Calculated properties

According to GGA-PBEsol, GeSnTeSe [Cm, #8] (remark: doubtful: the gap is so narrow that the bands may be inverted) has a reciprocal of the direction-averaged inverse hole effective mass of 0.340 mₑ.
According to SOGGA, ordered TaSb0.25As1.75 [P1, #1] has a density of states within about 0.4 eV of the Fermi energy of 0.142 states/eV per atom.